Simulation summary

| compound | symmetry | case | method | remark | result |
|---|---|---|---|---|---|
| cyclo[CH(CH2CH3)CH2CH2CH2CH2]_ads → cyclo[C(CH2CH3)CH2CH2CH2CH2]_ads + H_ads at the Al/Ni-terminated NiAl(110) surface | - | - | optB88-vdW//rev-vdW-DF2 | not checked against measurements | reaction energy relative to isolated adsorbed species, without coadsorbate interactions 0.93 eV |
| In-Ga-Zn oxide (amorphous, 3:1:2 metal atomic ratio) | - | O atom (bonded to 2 In, 1 Ga and 1 Zn at 1.91 to 2.28 Å), defect-free, melt-quenched sample 3 | r2SCAN | such values missed their lab check; a learned potential made the glass | ¹⁷O quadrupolar coupling constant C_Q -1.26 MHz; quadrupolar asymmetry parameter η_Q 0.86 |
| wurtzite ZnO | P63mc | Mn on Zn's site, charge +1, spin 2, about Cs symmetry, nucleus: O with 1 Mn at 1.90 Å and 3 Zn at 2.02 to 2.07 Å, 1.9 Å from the atom with the most spin | HSE06 | - | p contribution to the site's PAW-sphere spin magnetisation 0.013 electrons |
| gaseous TiI4 | - | name: titanium tetraiodide | ωB97M-V//ωB97X-D3(BJ) | not checked against measurements | adiabatic ionisation energy 9.19 eV |
| trisilylamine adsorbed on fluorinated monoclinic ZrO2(-111), with 18.0 F per nm² | - | coverage 0.75 per nm², intact | ωB97M-V//r²SCAN+rVV10 | not checked against measurements; the surface is metastable, as it has a lower form; a bond of the surface opens | ΔE_ads (negative means binding) -0.69 eV |
| gaseous MgHCl⁻ | - | doublet, anion of: chlorohydridomagnesium | ωB97X-D3(BJ) | - | Hirshfeld partial charge on magnesium -0.15 e; Hirshfeld partial charge on hydrogen -0.32 e; Hirshfeld partial charge on chlorine -0.53 e; integrated spin density on the Mg atom (Hirshfeld partitioning) 0.87; integrated spin density on the H atom (Hirshfeld partitioning) 0.08; integrated spin density on the Cl atom (Hirshfeld partitioning) 0.05 |
| gas-phase reaction HN(CH3)2 + Si(NH2)(OSiH3)3 → NH3 + Si(OSiH3)3(N(CH3)2) | - | second reactant: a molecular model of an amino group on oxide; surface modeled: silicon oxynitride | transition-state theory with Eckart tunneling on ωB97M-V//ωB97X-D3(BJ) | not checked against measurements; part of the path wasn't followed, so the barrier may be higher | log₁₀ reaction probability per collision (100 °C, high-pressure limit) -20.1; log₁₀ reaction probability per collision (200 °C, high-pressure limit) -17.5; log₁₀ reaction probability per collision (300 °C, high-pressure limit) -15.8; log₁₀ reaction probability per collision (400 °C, high-pressure limit) -14.5 |
| Si–O bond cleavage in Si(OSiH3)2(OH)-OSiH3 (a cluster model of SiO2) by HCl in aqueous solution | - | extra explicit H2O: 3, etchant: 1 mol/L, preassociated, pathway: direct, no adduct | ωB97M-V/C-PCM//B3LYP-D4 | this method missed its lab check; the change with temperature is unreliable | log10(k_Eyring/s⁻¹) per bond at 80 °C with 1 mol/L pre-associated etchant -1.4 |
| Sb-substituted 4H-SiC (P63mc, 2.78% of Si atoms replaced, dopant density 1.3×10²¹ cm⁻³) | - | periodic array of neutral dopants, site beside 4 C (quasi-cubic), at the undoped r2SCAN lattice, a competing form, moved to the site beside 4 C (hexagonal), site symmetry 3m | r2SCAN | not checked against measurements | energy relative to the preferred configuration with 3m site symmetry 0.00 eV; average first-shell distance around antimony 2.059 Å; minimum nearest-neighbor bond length d_min of Sb 2.056 Å; longest Sb nearest-neighbor bond length 2.068 Å; Sb off-centering distance 0.00 Å |
| amorphous Ga-Zn mixed oxide with a molar Ga-to-Zn ratio of 2:1 | - | Ga atom (neighbours O at 1.87, 1.93, 1.98 and 2.02 Å; H at 1.79 Å; nearest metal Ga at 2.83 Å; 1.74 Å from the defect) at an O vacancy holding one H (charge 0; as H on metal; the missing O was bonded to 3 Ga; nearest metals Ga at 1.7 Å, Ga at 1.7 Å, Ga at 2.0 Å, Ga at 3.3 Å and Zn at 3.4 Å) | r2SCAN | a learned potential made the glass; this form is never the stable one in HSE06 | spin-up minus spin-down s-electron count in the atomic PAW sphere 0.005 electrons; p spin population ρ_p inside the atom's PAW sphere 0.011 electrons; local d spin magnetization in the PAW sphere 0.010 electrons |
| amorphous InGaZnO4 | - | reaction Ga-O + H2 → Ga-H + H-O of one molecule with one Ga-O bond, at one 1.89 Å bond picked for a low transition state, with the attacked Ga bonded to 5 O, and the leaving O to 2 Ga and 1 Zn at angles of 96° and 149° to the bond | r²SCAN on r²SCAN+rVV10 geometries | not checked against measurements; a learned potential made the glass; other bonds change too; the search is unsure in glasses with a metal | relative energy ΔE of the reactant complex (free gas + empty glass = 0) 0.99 eV |
| Ga/F co-substituted tetragonal Hf0.5Zr0.5O2 of space group P42/nmc, with Ga on 6.25% of cation sites and F on 3.12% of anion sites | - | fully relaxed Hf15Zr15Ga2O62F2 supercell, one special quasi-random structure | r²SCAN+rVV10 | - | ECN of Ga 4.4; mean Ga bond length 1.896 Å; ECN of Hf 6.4; mean Hf bond length 2.124 Å; ECN of Zr 6.6; mean Zr bond length 2.144 Å |
| dried a-SiO2 with strained, exposed Si sites and 1.4 free OH/nm² | - | full inhibitor layer of (dimethylamino)trimethylsilane (bound by SiMe3(NMe2) → SiC3H9* + C2H6N*, opening a bond of the surface), supercell area 1.45 nm², surface density 0.7 molecules per nm² | r²SCAN+rVV10 | one more molecule would fit; one patch of a glass that a learned potential made; the slab has a lower form | vacuum-aligned highest occupied level of the slab -5.61 eV; energy of the slab's lowest empty electronic level with the vacuum level at zero -1.42 eV |
| HfSiO4 | I41/amd | vacancy of O next to a vacancy of Si, charge -1, spin 1/2, about C1 symmetry, nucleus: Hf with 8 O at 1.99 to 2.41 Å, 2.13 Å from the atom with the most spin | HSE06 | this charge is never the stable one | spin density integrated over the atom's Voronoi cell -0.006 electrons; d-projected spin magnetization within the atom's PAW sphere -0.007 electrons |
| AlN(10-10), with one NH2 on each top Al and one H on each top N | - | band of the antisymmetric Al-N stretch of NH bonded to three Al (mixed with the skeletal bend at NH bonded to three Al; skeletal bend at Al bonded to four N; 9 modes per cell), 0.9 nm² cell | rev-vdW-DF2 | - | average length of the stretching bonds 1.895 Å |
| diamond cubic Si | Fd-3m | Sb on Si's site next to interstitial Cl, net spin 0 μB at charge +2 and 1 μB at charge +1 | HISS | one charge is never the lowest (negative U); the pair isn't bound at some charges; such values missed their lab check | reorganization energy in charge state +2, from the optimized geometry of charge state +1 0.38 eV; Huang–Rhys factor on the q = +2 potential energy surface, starting from the q = +1 structure 14; effective phonon frequency ħΩ for charge state +2 in the +2/+1 configuration coordinate diagram 28 meV; effective phonon frequency ħΩ for charge state +1 in the +2/+1 configuration coordinate diagram 18 meV; emission bandwidth at 0 K for hole capture by a center of charge +1 0.23 eV |